Calculated properties

With HSE06, we obtain for MgZn7S5Se3 (Cm) a calculated maximum bandgap in the neighbourhood of the Fermi energy of 2.944 eV and a calculated E_gap (HOMO-LUMO) of 2.944 eV.